First-principles data

Compound  Symmetry  Theory  Result
tetragonal Ba2CoO6Ta  I4/mmm  r2SCAN+U  average Bader volume of Ba 20.8 Å³; average Bader volume of Co 7.9 Å³; average Bader volume of Ta 8.9 Å³; average Bader volume of O 12.4 Å³
YPd8Cu4  I4/mmm  r2SCAN  average Bader volume of Y 14.7 Å³; average Bader volume of Pd 16.7 Å³; average Bader volume of Cu 11.3 Å³
orthorhombic Na2MoO2F4·H2O  P2_12_12_1  r2SCAN+rVV10  average Bader volume of Na 7.9 Å³; average Bader volume of Mo 8.8 Å³; average Bader volume of O 18.0 Å³; average Bader volume of H 2.1 Å³; average Bader volume of F 14.5 Å³
cubic F6PaZn  Fm-3m  r2SCAN  average Bader volume of Zn 8.5 Å³; average Bader volume of Pa 18.4 Å³; average Bader volume of F 16.9 Å³
orthorhombic AsTaZr  Pnma  r2SCAN  average Bader volume of Zr 15.2 Å³; average Bader volume of Ta 18.1 Å³; average Bader volume of As 21.1 Å³
CuCoV2O7  P1  r2SCAN+U  average Bader volume of Cu 10.5 Å³; average Bader volume of Co 8.9 Å³; average Bader volume of V 7.1 Å³; average Bader volume of O 13.9 Å³
SrMnAsO6  P312  r2SCAN+U  average Bader volume of Sr 17.5 Å³; average Bader volume of Mn 6.5 Å³; average Bader volume of As 5.8 Å³; average Bader volume of O 14.0 Å³
monoclinic Ca2CdCl8Sn  P2/m  r2SCAN+rVV10  average Bader volume of Ca 13.2 Å³; average Bader volume of Cd 16.0 Å³; average Bader volume of Sn 22.3 Å³; average Bader volume of Cl 32.5 Å³